{"formula": "amorphous HfO2 surface with an OH density of 6.7 nm⁻²", "case": "reaction O-H* + SiMe(NMe2)3 → O-SiMe(NMe2)2* + HNMe2 (SiMe(NMe2)3 = tris(dimethylamino)(methyl)silane), in-plane cell area 1.19 nm², pressure of the gas 10 Pa", "xc": "transition-state theory on r2SCAN+rVV10", "remark": "not checked against measurements; one patch of a glass that a learned potential made", "Arrhenius activation energy for desorption of the gaseous product at 250 °C [eV]": 0.44, "log10 of the prefactor of desorption of the gaseous product in s⁻¹ at 250 °C": 15.9, "log10 of the first-order rate constant for desorption of the gaseous product in s⁻¹ at 250 °C": 11.7}
{"formula": "α-cristobalite SiO2(101) surface with a single-silanol density of 4.9 nm⁻²", "case": "reaction O-H* + Ru(EtCp)2 → O-Ru(EtCp)* + EtCpH (Ru(EtCp)2 = bis(ethylcyclopentadienyl)ruthenium) at a full inhibitor layer of (dimethylamino)trimethylsilane (bound by SiMe3(NMe2) + H* → SiC3H9* + C2H7N; 2.5 per nm²), less one molecule per cell,, in-plane cell area 1.63 nm², pressure of the gas 10 Pa", "xc": "transition-state theory on optB88-vdW//r2SCAN+rVV10", "remark": "not checked against measurements; the separated products may be too high; with estimated vibrations", "Arrhenius activation energy for desorption of the gaseous product at 250 °C [eV]": 1.28, "log10 of the first-order rate constant for desorption of the gaseous product in s⁻¹ at 250 °C": 5.4}
{"formula": "NH2/NH-terminated amorphous Si3N4 (4.3 NH2/nm², 4.3 NH/nm²)", "case": "reaction N-H* + HfCp2Cl2 → N-Hf(C5H5)2Cl* + HCl (HfCp2Cl2 = dichlorobis(cyclopentadienyl)hafnium), in-plane cell area 1.16 nm², pressure of the gas 10 Pa", "xc": "transition-state theory on HSE06-D3(BJ)//r2SCAN+rVV10", "remark": "not checked against measurements; its edge-sharing tetrahedra may be unusually reactive; one patch of a glass that a learned potential made; the adsorbed by-product has given its proton to another atom; the slab has a lower form", "Arrhenius activation energy for desorption of the gaseous product at 250 °C [eV]": 1.22, "log10 of the first-order rate constant for desorption of the gaseous product in s⁻¹ at 250 °C": 4.8}
{"formula": "amorphous Ta2O5 surface with an OH density of 4.7 nm⁻²", "case": "reaction [C2H3O2]* + Ru(tmm)(CO)3 → [C2H3O2]Ru(tmm)(CO)2* + CO (Ru(tmm)(CO)3 = tricarbonyl(trimethylenemethane)ruthenium) at a full inhibitor layer of acetic acid (bound by AcOH + OH* → C2H3O2* + H2O; 3.9 per nm²), less one molecule per cell,, in-plane cell area 1.27 nm², pressure of the gas 10 Pa", "xc": "transition-state theory on HSE06-D3(BJ)//r2SCAN+rVV10", "remark": "not checked against measurements; one patch of a glass that a learned potential made; the slab has a lower form; with estimated vibrations", "Arrhenius activation energy for desorption of the gaseous product at 250 °C [eV]": 0.17, "log10 of the first-order rate constant for desorption of the gaseous product in s⁻¹ at 250 °C": 12.7}
{"formula": "amorphous Al2O3 with 7.2 OH per nm²", "case": "reaction [C8H17S]* + MoCl5 → Cl* + [C8H17S]MoCl4 at a full inhibitor layer of 1-octanethiol (bound by OctSH + OH* → C8H17S* + H2O; 4.5 per nm²), less one molecule per cell,, 1.11 nm² cell, gas at 10 Pa", "xc": "transition-state theory on HSE06-D3(BJ)//r2SCAN+rVV10", "remark": "not checked against measurements; in the adsorbed product the ligand only bridges to the surface; one patch of a glass that a learned potential made; the slab has a lower form; with estimated vibrations", "Arrhenius activation energy for desorption of the gaseous product at 400 °C [eV]": 1.41, "log10 of the first-order rate constant for desorption of the gaseous product in s⁻¹ at 400 °C": 11.2}
{"formula": "wurtzite CoO(0001) with 5.7 bridging OH per nm² (a model of native cobalt oxide)", "case": "reaction Ru(tmm)(CO)3 → C7H5O3Ru* + H* (by C-H scission, and then H2O leaves to the gas, taking the surface's OH with it; Ru(tmm)(CO)3 = tricarbonyl(trimethylenemethane)ruthenium), in-plane cell area 1.40 nm², pressure of the gas 10 Pa", "xc": "transition-state theory on optB88-vdW//r2SCAN+rVV10", "remark": "not checked against measurements; this method nearly closes the oxide's gap; with estimated vibrations", "Arrhenius activation energy for desorption of the gaseous product at 250 °C [eV]": 1.11, "log10 of the first-order rate constant for desorption of the gaseous product in s⁻¹ at 250 °C": 6.1}
{"formula": "amorphous TiO2 surface with an OH density of 4.1 nm⁻²", "case": "reaction O-H* + Ru(EtCp)2 → O-Ru(EtCp)* + EtCpH (Ru(EtCp)2 = bis(ethylcyclopentadienyl)ruthenium) at a full inhibitor layer of aniline (bound by aniline + OH* → C6H6N* + H2O; 2.7 per nm²), less one molecule per cell,, in-plane cell area 1.46 nm², pressure of the gas 10 Pa", "xc": "transition-state theory on optB88-vdW//r2SCAN+rVV10", "remark": "not checked against measurements; one patch of a glass that a learned potential made; the separated products may be too high; with estimated vibrations", "Arrhenius activation energy for desorption of the gaseous product at 250 °C [eV]": 1.07, "log10 of the first-order rate constant for desorption of the gaseous product in s⁻¹ at 250 °C": 7.9}
{"formula": "hydroxylated m-ZrO2(-111), bridging OH coverage 4.5 nm⁻²", "case": "reaction O-H* + Si(nPr)(OMe)3 → O-Si(nPr)(OMe)2* + MeOH (Si(nPr)(OMe)3 = trimethoxy(propyl)silane), in-plane cell area 1.33 nm², pressure of the gas 10 Pa", "xc": "transition-state theory on optB88-vdW//r2SCAN+rVV10", "remark": "not checked against measurements", "Arrhenius activation energy for desorption of the gaseous product at 250 °C [eV]": 0.83, "log10 of the first-order rate constant for desorption of the gaseous product in s⁻¹ at 250 °C": 8.8}
{"formula": "clean Cu(111) surface", "case": "reaction C11H19O2* + H2O → Hthd + OH* at a full inhibitor layer of 2,2,6,6-tetramethyl-3,5-heptanedione (enol) (bound by Hthd → C11H19O2* + ½ H2; 1.3 per nm²), in-plane cell area 1.48 nm², pressure of the gas 10 Pa", "xc": "transition-state theory on optB88-vdW//r2SCAN+rVV10", "remark": "r2SCAN+rVV10 missed its lab check on layers' densities and losses", "Arrhenius activation energy for desorption of the gaseous product at 250 °C [eV]": 1.05, "log10 of the first-order rate constant for desorption of the gaseous product in s⁻¹ at 250 °C": 7.9, "base-10 logarithm of the reactive sticking coefficient, 250 °C": -5.6}
{"formula": "hydroxylated wurtzite ZnO(0001) (5.6 bridging OH/nm²)", "case": "reaction OH* + BuSH → SBu* + H2O (BuSH = butanethiol), in-plane cell area 1.08 nm², pressure of the gas 10 Pa", "xc": "transition-state theory on optB88-vdW//r2SCAN+rVV10", "remark": "not checked against measurements; an upper limit; the polar slab has an unscreened field; with estimated vibrations", "Arrhenius activation energy for desorption of the gaseous product at 250 °C [eV]": 1.06, "log10 of the first-order rate constant for desorption of the gaseous product in s⁻¹ at 250 °C": 5.6}
{"formula": "TiN(111) ending in a complete oxygen layer at the would-be nitrogen sites, with every third O atom bonded to H", "case": "reaction OH* + H2 → H* + H2O, in-plane cell area 0.93 nm², pressure of the gas 10 Pa", "xc": "transition-state theory on r2SCAN+rVV10", "remark": "not checked against measurements", "Arrhenius activation energy for desorption of the gaseous product at 250 °C [eV]": 0.55, "log10 of the prefactor of desorption of the gaseous product in s⁻¹ at 250 °C": 15.5, "log10 of the first-order rate constant for desorption of the gaseous product in s⁻¹ at 250 °C": 10.3}